| crystal | symmetry | system | theory | remark | result |
|---|---|---|---|---|---|
| wurtzite GaN | P63mc | Mn on Ga's site next to P on N's site, charge +1, spin 3/2, about Cs symmetry | r²SCAN on HSE06 geometries | - | total net spin on gallium atoms 0.12 electrons; total net spin on manganese atoms 2.91 electrons; total net spin on nitrogen atoms 0.08 electrons; total net spin on phosphorus atoms -0.11 electrons |
| zinc-blende GaP | No. 216 | H at an interstitial site complexed with a P vacancy, net charge +1, electron spin 1/2, roughly Cs local symmetry | hybrid DFT (HSE06) | this charge is never the stable one | total net spin on gallium atoms 0.63 electrons; total net spin on hydrogen atoms 0.11 electrons; total net spin on phosphorus atoms 0.26 electrons |